Computed values

Mg6SeS5 [C2/m]; r2SCAN; hole Fröhlich polaron binding energy: 119 meV; electron Fröhlich polaron binding energy: 64 meV
β-Zr2N2S; r2SCAN; hole Fröhlich polaron binding energy: 49 meV; electron Fröhlich polaron binding energy: 46 meV
antiperovskite Ca3BiN [Pm-3m]; r2SCAN; hole Fröhlich polaron binding energy: 22 meV; electron Fröhlich polaron binding energy: 23 meV
MgHgSi2P4 [I-4]; r2SCAN; hole Fröhlich polaron binding energy: 13 meV; electron Fröhlich polaron binding energy: 10 meV
Hf3SnO8 [P2]; r2SCAN; hole Fröhlich polaron binding energy: 393 meV; electron Fröhlich polaron binding energy: 196 meV
monocalcium silicate-walstromite; r2SCAN; hole Fröhlich polaron binding energy: 518 meV; electron Fröhlich polaron binding energy: 165 meV
CuAl3As2Se2 [P-4m2]; r2SCAN; hole Fröhlich polaron binding energy: 20 meV; electron Fröhlich polaron binding energy: 17 meV
Y3GaO6 [Cmc21]; r2SCAN; hole Fröhlich polaron binding energy: 331 meV; electron Fröhlich polaron binding energy: 127 meV
CdAlAsSe [R3m]; r2SCAN; hole Fröhlich polaron binding energy: 18 meV; electron Fröhlich polaron binding energy: 9 meV
NaHg2O2I [P6222]; r2SCAN; hole Fröhlich polaron binding energy: 82 meV; electron Fröhlich polaron binding energy: 40 meV
RuSbS [P21/c]; r2SCAN; hole Fröhlich polaron binding energy: 10 meV; electron Fröhlich polaron binding energy: 15 meV
Ga4GeSb2Se [I-42m]; r2SCAN; hole Fröhlich polaron binding energy: 4 meV; electron Fröhlich polaron binding energy: 1 meV